| compound | case | functional | remark | result |
|---|---|---|---|---|
| the reaction SiCl* + H* → HCl* + Si* on Si-terminated tetragonal MoSi2(112) precovered with 14.5 O per nm² | 1.24 nm² cell | RPBE//rev-vdW-DF2 | not checked against measurements; the surface itself rearranges; the layer rearranges into a higher form than its reference, and a lower one may exist; the layer has a lower arrangement that the search missed; may include a further rebuilding of the surface | surface reaction energy ΔE, each adsorbate in its own cell 1.40 eV |
| the reaction CH2CHCH2* → CH2CHCH* + H* on Al/Ir-terminated IrAl(110) precovered with 3.9 Al per nm² | 1.02 nm² cell | optB88-vdW//rev-vdW-DF2 | not checked against measurements | surface reaction energy ΔE, each adsorbate in its own cell -0.29 eV |
| amorphous MgSiO3 | reaction Si-O + HCl → Si-Cl + H-O of one molecule with one Si-O bond, at one 1.62 Å bond picked as typical, with the attacked Si bonded to 4 O, and the leaving O to 1 Si and 2 Mg at angles of 97° and 129° to the bond | PBE0-D3(BJ) on r²SCAN+rVV10 geometries | the same calculation in r2SCAN+rVV10 missed its lab check on reaction energies; a learned potential made the glass; other bonds change too; the search is unsure in glasses with a metal; the molecule splits at another bond first | energy of the product minus that of the free molecule plus the empty glass 2.15 eV |
| bare GaSb(110) | etch step (*Sb)2(*SbF)GaF → the surface without it + GaF(g) (GaF leaving; once the site has reacted with 1 F2), 1.58 nm² cell | RPBE//r²SCAN+rVV10 | not checked against measurements; it's only for a move to another site | E<sub>rxn</sub> to the adsorbed product state 0.48 eV |
| Al(CH<sub>3</sub>)<sub>3</sub>Cl* dissociation into Al(CH<sub>3</sub>)<sub>2</sub>Cl* and CH<sub>3</sub>* on Ni(111) | - | RPBE//rev-vdW-DF2 | this method puts whole depositions too far uphill; a bond is so stretched that an adsorbate may be little more than its pieces; a pose with a barely broken bond is lower | surface reaction energy ΔE, each adsorbate in its own cell -0.33 eV |
| hydroxylated α-Al<sub>2</sub>O<sub>3</sub>(0001) surface (15.3 bridging OH nm⁻²) | reaction O-H* + Ni(acac)2 → O-Ni(acac)* + Hacac (first ligand exchange), 1.37 nm² supercell | r²SCAN+rVV10 | not checked against measurements | energy of the separated products relative to the separated reactants 0.19 eV; reaction energy ΔE, separated reactants → separated products, at the most favorable site found 0.00 eV; reaction energy from separated reactants to adsorbed products, before desorption -1.00 eV; desorption energy of the gas-phase product 1.19 eV |
| (2×1)-reconstructed Si(100) carrying one H on every dimer atom | etch step (*Si)2(*SiH)Si(OH) + OH(g) → Si-O-Si, with the radical bridging the two atoms whose bond has parted (OH• breaking the Si-Si back bond), 1.18 nm² supercell | rev-vdW-DF2//r²SCAN+rVV10 | not checked against measurements | ΔE from the separated reactants to the product -2.50 eV |
| reaction HBr* → Br* + H* on Si/Ti-terminated C54-TiSi2(131) (axes a < b < c) | - | r²SCAN+rVV10//rev-vdW-DF2 | not checked against measurements | surface reaction energy ΔE, each adsorbate in its own cell -1.69 eV |
| clean (110)-oriented InP surface | reaction In(CH3)3(g) → In(CH3)2* + CH3* (dissociative adsorption; In(CH3)2 goes to the P atom and CH3 to the In atom) at two bonded surface atoms (bare In and bare P), cell area 1.47 nm² | HSE06-D3(BJ)//r²SCAN+rVV10 | not checked against measurements; other bonds change too | ΔE<sub>rxn</sub> (separated reactants → product) -1.69 eV |
| FSG (SiOF) with 7 at.% F (modeled as Si<sub>36</sub>F<sub>8</sub>O<sub>68</sub>) | reaction Si-O + HBr → Si-Br + H-O of one molecule with one Si-O bond, typical-bond average, N = 3 | rev-vdW-DF2 on r²SCAN+rVV10 geometries | the same calculation in r2SCAN+rVV10 missed its lab check on reaction energies; the glass is a bond-switching model; at some sites the attacked bond doesn't fully break | energy of the product minus that of the free molecule plus the empty glass 1.09 eV |
| H elimination from adsorbed CH<sub>2</sub> to adsorbed CH on Si-terminated IrSi(011) (lattice axes b < a < c) carrying 7.6 preadsorbed Si/nm² | supercell area of 1.57 nm² | RPBE//rev-vdW-DF2 | not checked against measurements | surface reaction energy ΔE, each adsorbate in its own cell -0.35 eV |
| am-SiO<sub>2</sub> with 4.1 F per nm² of surface | ligand transfer F* + Ga(NMe2)3 → NMe2* + GaF(NMe2)2, which hands NMe2 to a top Si atom (originally bonded to 3 O and 1 F), 1.45 nm² supercell | ωB97M-V//r²SCAN+rVV10 | not checked against measurements; one patch of a glass that a learned potential made; other bonds change too; the surface is metastable, as it has a lower form | ΔE (separated reactants → separated products) -0.03 eV; reaction energy from the separated reactants to the adsorbed products, before desorption -1.05 eV; desorption energy of the volatile product 1.02 eV |
| reaction Al(hfac)Cl* → AlCl* + hfac* on Al/Cu-terminated η2-CuAl(001) (axes b < c < a) | hfac: hexafluoroacetylacetonate | RPBE//rev-vdW-DF2 | this method puts whole depositions too far uphill | surface reaction energy ΔE, each adsorbate in its own cell 0.90 eV |
| otherwise H-covered Ge(001)-2×1 | reaction SnH3* + H* → SnH2* + H2(g) (elimination from an adsorbed fragment; the group's H leaves with the other site's H) at the two atoms of one dimer (Ge-SnH3 and Ge-H), 2.56 nm² cell | rev-vdW-DF2//r²SCAN+rVV10 | not checked against measurements | reaction energy to separated products at the most favourable site found 0.68 eV |
| reaction Ru(Me-amd)(CO)2* → Ru(Me-amd)(CO)* + CO* on Al/Ru-terminated RuAl(110) | Me-amd: N,N'-dimethylacetamidinate | RPBE//rev-vdW-DF2 | this method puts whole depositions too far uphill | surface reaction energy ΔE, each adsorbate in its own cell -0.18 eV |
| elementary step Ni(CO)<sub>2</sub>* + * → Ni(CO)* + CO* on Al-terminated Ni<sub>2</sub>Al<sub>3</sub>(10-11) | - | optB88-vdW//rev-vdW-DF2 | this method puts whole depositions too far uphill | surface reaction energy ΔE, each adsorbate in its own cell 0.19 eV |